Simulation summary

According to r²SCAN+rVV10, SiMe4 adsorbed on amorphous Si3N4 with 4.3 NH2 and 4.3 NH per nm² (associative (non-dissociative) adsorption at 0.86 nm⁻²) (remark: one small patch, and a learned potential made the glass; the surface is metastable, as it has a lower form) has a shortest non-bonded adsorbate H to surface Si distance of 3.03 Å.